Computed values

formula & symmetry & system & method & remark & nearest-neighbour distance of Fe in the bulk, charge state -1 [Å] & q_Löwdin(Fe), bulk, defect charge -1 [e] & Hirshfeld-projected atomic moment of iron in the bulk for defect charge -1 [μB] \\
\hline
cubic BAs (boron arsenide) & F$\bar{4}$3m, cubic & substitutional Fe on the B site at the B-core 30° Shockley partial, Burgers vector 1/6⟨112⟩, line along ⟨110⟩, glide plane (111), core structure: glide set, with its core atoms paired along the line, one defect per 13.5 Å of line & r2SCAN & an electronic state is unsure & 2.26 & 0.81 & 3.03 \\